First-principles data

We ran PBE0-D3(BJ) on the gas-phase reaction ZnEt2(PMe3) → ZnEt2 + PMe3 and found that its Zn-P distance to the leaving ligand in the reactant is 2.696 Å, its total Wiberg-Mayer bond order to the leaving ligand is 0.12, its relaxed force constant of the bond that breaks is 17 N/m, its Bader charge on the leaving ligand in the reactant is 0.12 e and its electronic dissociation energy to unrelaxed fragments is 61 kJ/mol.
When the gas-phase reaction ZnCl2(PMe3) → ZnCl2 + PMe3 is calculated with PBE0-D3(BJ), the Zn-P distance to the leaving ligand in the reactant is 2.386 Å, the total Wiberg-Mayer bond order to the leaving ligand is 0.31, the relaxed force constant of the bond that breaks is 84 N/m, the Bader charge on the leaving ligand in the reactant is 0.28 e and the electronic dissociation energy to unrelaxed fragments is 167 kJ/mol.
We ran PBE0-D3(BJ) on the gas-phase reaction Zn(acac)2(PH3) → Zn(acac)2 + PH3 (acac: acetylacetonato) (remark: a ligand is only loosely held) and found that its Zn-P distance to the leaving ligand in the reactant is 3.987 Å, its total Wiberg-Mayer bond order to the leaving ligand is 0.00, its Bader charge on the leaving ligand in the reactant is 0.00 e and its electronic dissociation energy to unrelaxed fragments is 17 kJ/mol.